[PBEsol on r2SCAN+rVV10 geometries] substrate-free HfO2 film 3 cation layers thick, cut parallel to the (101) plane of the monoclinic P21/c crystal, bare (remark: not checked against measurements; the film left that phase as it relaxed, and what it became depends on the search): surface excess energy per unit area relative to the parent crystal, averaged over both sides = 1.222 J/m^2, ΔE_tot w.r.t. the bulk P21/c phase = 1038.4 meV per cation
[r2SCAN on r2SCAN+rVV10 geometries] a free-standing (011) film of 12 cation layers cut from polar orthorhombic (Pca21) ZrO2, polar axis c, bare (remark: not checked against measurements; includes the effect of the field from its faces' net charge; it may have no barrier to the lower form; only metastable): surface excess energy per unit area relative to the parent crystal, averaged over both sides = 1.902 J/m^2, ΔE_tot w.r.t. the bulk P21/c phase = 424.2 meV per cation
[r2SCAN on r2SCAN+rVV10 geometries] slab model of the orthorhombic Pca21 Hf0.5Zr0.5O2 (111) surface (free-standing, 3 cation layers), polar axis c, Hf and Zr in alternate planes, with 4 × (O replaced by 2 F) on each face per 45 Å² cell (remark: not checked against measurements; includes the effect of the field from its faces' net charge; it may have no barrier to the lower form; only metastable): slab excess energy over the bulk crystal and isolated HF and H2O at 0 K, divided by the combined area of both faces = -1.050 J/m^2, ΔE vs. bulk m-phase (P21/c) and free HF and H2O at 0 K = -441.3 meV per cation